| formula | symmetry | case | method | remark | result |
|---|---|---|---|---|---|
| Y3Ir | Pnma | (010) surface, 13.8 Å film | r2SCAN meta-GGA | - | mean distance to the nearest neighbour 2.801 Å; distance between the film's outermost nuclei 12.42 Å; shortest distance between two atoms 2.737 Å |
| La₃GeSe₂ | Immm | neutral lanthanum self-interstitial (Laᵢ), periodic cell with 30 atoms | r2SCAN+SOC | - | density of states within about 0.4 eV of the Fermi level 0.456 states/eV per atom |
| Cs2PdTeO6 | P-3m1 | - | DFT (PBEsol) | - | elastic constant C33 232.1 GPa; elastic constant C44 2.78 GPa; Poisson's ratio (Hill average) 0.329 |
| MgGeAsP | I2₁2₁2₁ | - | PET-OMAD-S (machine-learned potential) | - | volume 23.2 Å³/atom |
| CaCu₄Zn₄ | - | (101) film, ca. 11 Å thick, in the ordered crystal's own setting, outermost Cu sites occupied by Li | HSE06 hybrid DFT | - | density of states within about 0.2 eV of the Fermi level 0.372 states/eV per atom |
| Nb₃V₃Pt₂(10-10) slab | R32 | 4.0 Å thin film | HSE06 hybrid DFT | doubtful: it includes the strain energy of another functional's geometry | surface energy 2.61 J/m2 |
| TaN | P-62m | Ce substituting for Ta (3-fold site), 1 in 18 | mBEEF | doubtful: the average over energy may be far from the value at the Fermi level itself, and can even change the other way | density of states within about 0.4 eV of the Fermi level 0.218 states/eV per atom |
| Ag₂In(010) slab | Pnma | 8.4 Å thin film | HISS | doubtful | density of states within about 0.2 eV of the Fermi level 0.259 states/eV per atom |